Simulation summary

- CaFeSi [Cmme]: r2SCAN+rVV10 average Bader charge of Ca 1.32 e, average Bader charge of Fe -0.05 e, average Bader charge of Si -1.28 e
- C10H6N2O6Re2 [#11]: r2SCAN+rVV10 average Bader charge of Re 1.35 e, average Bader charge of C 0.64 e, average Bader charge of O -1.21 e, average Bader charge of N -0.80 e, average Bader charge of H -0.04 e
- Sr5Rh [Pmma]: r2SCAN average Bader charge of Sr 0.58 e, average Bader charge of Rh -2.72 e
- La2Ni4InGa [P-3m1]: r2SCAN average Bader charge of La 1.40 e, average Bader charge of Ni -0.63 e, average Bader charge of In -0.08 e, average Bader charge of Ga -0.20 e
- Li4ZnReO6 [#5]: r2SCAN average Bader charge of Li 0.90 e, average Bader charge of Zn 1.34 e, average Bader charge of Re 2.81 e, average Bader charge of O -1.30 e
- Ba4Ce3O10 [I4/mmm]: r2SCAN average Bader charge of Ba 1.58 e, average Bader charge of Ce 2.30 e, average Bader charge of O -1.32 e
- LaPd2Ge3 [I4/mmm]: r2SCAN average Bader charge of La 1.58 e, average Bader charge of Pd -0.71 e, average Bader charge of Ge -0.05 e
- Ba5Bi2O2 [#123]: r2SCAN+rVV10 average Bader charge of Ba 1.33 e, average Bader charge of Bi -1.84 e, average Bader charge of O -1.48 e
- Ba2PmBiO6 [C2/m]: r2SCAN average Bader charge of Ba 1.59 e, average Bader charge of Pm 2.17 e, average Bader charge of Bi 2.59 e, average Bader charge of O -1.32 e
- Zr2AuC [#63]: r2SCAN average Bader charge of Zr 1.72 e, average Bader charge of Au -1.26 e, average Bader charge of C -2.18 e
- LaAsO3 [#14]: r2SCAN average Bader charge of La 2.22 e, average Bader charge of As 1.72 e, average Bader charge of O -1.31 e
- Tl3Mn2SnCl9 [#164]: r2SCAN+U+rVV10 average Bader charge of Tl 0.81 e, average Bader charge of Mn 1.45 e, average Bader charge of Sn 1.38 e, average Bader charge of Cl -0.75 e
- CaNi2RhGa4 [#166]: r2SCAN average Bader charge of Ca 1.38 e, average Bader charge of Ni -0.41 e, average Bader charge of Rh -0.75 e, average Bader charge of Ga 0.05 e
- WZ GaAs: r2SCAN average Bader charge of Ga 0.77 e, average Bader charge of As -0.77 e
- YTiSb [#139]: r2SCAN average Bader charge of Y 1.50 e, average Bader charge of Ti 0.61 e, average Bader charge of Sb -2.10 e
- Cu2Zn7 [#162]: r2SCAN average Bader charge of Cu -0.14 e, average Bader charge of Zn 0.04 e
- FeN2F2 [#12]: r2SCAN+rVV10 average Bader charge of Fe 1.57 e, average Bader charge of N 0.00 e, average Bader charge of F -0.78 e
- KNaO [#129]: r2SCAN average Bader charge of K 0.77 e, average Bader charge of Na 0.82 e, average Bader charge of O -1.59 e
- Li2AgMnBr6 [#1]: r2SCAN+U+rVV10 average Bader charge of Li 0.91 e, average Bader charge of Ag 0.64 e, average Bader charge of Mn 1.38 e, average Bader charge of Br -0.64 e
- Hf4Fe3Ru [#123]: r2SCAN average Bader charge of Hf 1.35 e, average Bader charge of Fe -1.26 e, average Bader charge of Ru -1.60 e
- CaNiAg [Imma]: r2SCAN average Bader charge of Ca 1.30 e, average Bader charge of Ni -0.58 e, average Bader charge of Ag -0.73 e
- Zr2CoCuSn2 [#156]: r2SCAN average Bader charge of Zr 1.44 e, average Bader charge of Co -0.87 e, average Bader charge of Cu -0.68 e, average Bader charge of Sn -0.67 e
- Ag2MnF8 [P-3m1]: r2SCAN+U average Bader charge of Ag 1.32 e, average Bader charge of Mn 2.28 e, average Bader charge of F -0.62 e
- La2YGa2 [P4/mbm]: r2SCAN average Bader charge of La 1.14 e, average Bader charge of Y 0.94 e, average Bader charge of Ga -1.61 e